1. Ta2GaB in R3m, on the lattice of Ta2GaC: r²SCAN+rVV10 density of electronic states g(E) within roughly 0.2 eV on either side of the Fermi level 0.276 states/eV per atom, ⟨vF⟩ 5.674 10⁵ m/s
2. CaPdSiN in P4/nmm: MS-PBEl (remark: doubtful: the k-mesh, or the interpolation on it, may be too coarse) density of electronic states g(E) within roughly 0.2 eV on either side of the Fermi level 0.155 states/eV per atom
3. VW2C2 in Immm: r2SCAN density of electronic states g(E) within roughly 0.2 eV on either side of the Fermi level 0.423 states/eV per atom
4. black P: rVV10 density of electronic states g(E) within roughly 0.2 eV on either side of the Fermi level 0.020 states/eV per atom
5. NbMoS3Se in P3m1, +1.5% uniaxial strain along [11-20], other dimensions held: r²SCAN+D3(BJ) density of electronic states g(E) within roughly 0.2 eV on either side of the Fermi level 0.491 states/eV per atom, total energy per atom referenced to zero strain 2.562 meV atom⁻¹, uniaxial stress (tension positive) 2.755 GPa
6. Nb1 O1 in R-3m, No. 166: r2SCAN density of electronic states g(E) within roughly 0.2 eV on either side of the Fermi level 0.436 states/eV per atom, ⟨vF⟩ 7.665 10⁵ m/s
7. Ca1 Ir1 Sn1 in P4/nmm, No. 129, at 4.5 GPa: AM05 density of electronic states g(E) within roughly 0.2 eV on either side of the Fermi level 0.465 states/eV per atom
8. Ag1 Ni1 Pd1 Sn1 in I-4m2, No. 119, lattice fixed to that of PdNiCuSn: PBEsol density of electronic states g(E) within roughly 0.2 eV on either side of the Fermi level 0.446 states/eV per atom, ⟨vF⟩ 6.585 10⁵ m/s, maximum atom-resolved spin moment 0.000 μB, unscreened plasma energy averaged over polarisation directions 6.824 eV, free-carrier plasma energy in the ab plane 6.088 eV, ħω_p,c 8.098 eV
9. Ag1 In1 Se2 in R-3m, No. 166, -1.5% uniaxial deformation along [1-100]: r2SCAN density of electronic states g(E) within roughly 0.2 eV on either side of the Fermi level 0.220 states/eV per atom, ⟨vF⟩ 3.470 10⁵ m/s, total energy per atom referenced to zero strain 1.273 meV atom⁻¹, uniaxial stress (tension positive) -1.206 GPa
10. In1 Nb5 in P4/mmm, No. 123, +3.6% biaxial strain parallel to (001), zero out-of-plane strain: LDA density of electronic states g(E) within roughly 0.2 eV on either side of the Fermi level 0.845 states/eV per atom
11. Ca1 O3 W1 in R-3c, No. 167: LDA density of electronic states g(E) within roughly 0.2 eV on either side of the Fermi level 0.446 states/eV per atom
12. Hf3 S3 Se2 Te1 in P3m1, No. 156, (0001)-plane biaxial strain: +0.75%: r²SCAN+D3(BJ)-ATM density of electronic states g(E) within roughly 0.2 eV on either side of the Fermi level 0.139 states/eV per atom, total energy per atom referenced to zero strain 1.281 meV atom⁻¹, average in-plane normal stress (+ tensile, − compressive) 1.081 GPa
13. Y3C in Immm: HISS density of electronic states g(E) within roughly 0.2 eV on either side of the Fermi level 0.866 states/eV per atom, ⟨vF⟩ 2.166 10⁵ m/s
14. Au1 Ta1 in P4/nmm, No. 129: PBEsol (remark: doubtful) density of electronic states g(E) within roughly 0.2 eV on either side of the Fermi level 0.769 states/eV per atom
15. ordered Cd0.75Zn0.25O in I4/mmm, No. 139: LDA density of electronic states g(E) within roughly 0.2 eV on either side of the Fermi level 0.111 states/eV per atom
16. Cr1 Pb1 S2 in R-3m, No. 166: HSE12s density of electronic states g(E) within roughly 0.2 eV on either side of the Fermi level 0.195 states/eV per atom, DOS spin polarization near EF 35.39 %, maximum atom-resolved spin moment 3.013 μB
17. Ni2 P2 Sc1 in P-3m1, No. 164: HSE06 density of electronic states g(E) within roughly 0.2 eV on either side of the Fermi level 0.548 states/eV per atom
18. BaSrFe2S6 in Fm-3m: PBEsol density of electronic states g(E) within roughly 0.2 eV on either side of the Fermi level 0.785 states/eV per atom, DOS spin polarization near EF -36.46 %, Voigt–Reuss–Hill shear modulus 24.55 GPa, VRH Young's modulus 66.29 GPa, c11 109.6 GPa, c12 56.04 GPa
19. LaAu2ZnSi in I-4m2, on the lattice of LaAu2ZnAl: r2SCAN density of electronic states g(E) within roughly 0.2 eV on either side of the Fermi level 0.430 states/eV per atom, unscreened plasma energy averaged over polarisation directions 4.527 eV, free-carrier plasma energy in the ab plane 4.894 eV, ħω_p,c 3.686 eV, ρ × λ (directional average) 15.69 10⁻¹⁶ Ω m², (ρλ)_ab 13.19 10⁻¹⁶ Ω m²
20. Ni1 Ru1 W2 in Pmm2, No. 25: LDA density of electronic states g(E) within roughly 0.2 eV on either side of the Fermi level 0.867 states/eV per atom, ⟨vF⟩ 3.702 10⁵ m/s
21. Al3 Ga2 N3 P2 in R3m, No. 160, at 2.5 GPa: HSE06 density of electronic states g(E) within roughly 0.2 eV on either side of the Fermi level 0.031 states/eV per atom
22. Fe2 Mo1 Rh1 in I4/mmm, No. 139: vdW-DF-cx+SOC density of electronic states g(E) within roughly 0.2 eV on either side of the Fermi level 1.207 states/eV per atom, maximum atom-resolved spin moment 0.442 μB, largest magnitude of the atomic orbital moment μL 0.019 μB
23. Al1 Ru3 in Fm-3m, No. 225: AM05 density of electronic states g(E) within roughly 0.2 eV on either side of the Fermi level 0.983 states/eV per atom, ⟨vF⟩ 2.174 10⁵ m/s, DOS spin polarization near EF 0.53 %, maximum atom-resolved spin moment 0.856 μB
24. Cu1 Hf1 Si2 in P4/nmm, No. 129: PBEsol density of electronic states g(E) within roughly 0.2 eV on either side of the Fermi level 0.405 states/eV per atom
25. AuAl in P63/mmc, on the lattice of AuSn: PBEsol density of electronic states g(E) within roughly 0.2 eV on either side of the Fermi level 0.531 states/eV per atom, ⟨vF⟩ 8.269 10⁵ m/s, unscreened plasma energy averaged over polarisation directions 7.162 eV, free-carrier plasma energy in the ab plane 7.404 eV, ħω_p,c 6.651 eV, ρ × λ (directional average) 9.446 10⁻¹⁶ Ω m²
26. Au1 Pd1 Zr2 in Fm-3m, No. 225: HSE12s density of electronic states g(E) within roughly 0.2 eV on either side of the Fermi level 1.029 states/eV per atom, ⟨vF⟩ 4.213 10⁵ m/s
27. Ge1 In2 Sn1 Sr3 in Imm2, No. 44, lattice fixed to that of Sr3Al2SnGe: PBEsol density of electronic states g(E) within roughly 0.2 eV on either side of the Fermi level 0.297 states/eV per atom
28. ZnYSn2 in P4/mmm, on the lattice of MgYSn2: PBEsol density of electronic states g(E) within roughly 0.2 eV on either side of the Fermi level 0.447 states/eV per atom, ⟨vF⟩ 7.162 10⁵ m/s, unscreened plasma energy averaged over polarisation directions 6.690 eV, free-carrier plasma energy in the ab plane 6.945 eV, ħω_p,c 6.149 eV, ρ × λ (directional average) 10.94 10⁻¹⁶ Ω m²
29. ordered ScMg0.5Zn0.5 in P4/mmm, No. 123, lattice fixed to that of Sc2AgZn: SCAN density of electronic states g(E) within roughly 0.2 eV on either side of the Fermi level 0.901 states/eV per atom, ⟨vF⟩ 2.609 10⁵ m/s
30. CaRhSi3 in I4mm, on the lattice of CaRhGe3: LDA density of electronic states g(E) within roughly 0.2 eV on either side of the Fermi level 0.385 states/eV per atom
31. In1 Ir2 Sn1 in P4/mmm, No. 123: LAK density of electronic states g(E) within roughly 0.2 eV on either side of the Fermi level 0.255 states/eV per atom
32. Fe1 Ni1 Pt2 in P4/mmm, No. 123: HSE06 density of electronic states g(E) within roughly 0.2 eV on either side of the Fermi level 0.246 states/eV per atom, DOS spin polarization near EF -36.52 %, maximum atom-resolved spin moment 3.751 μB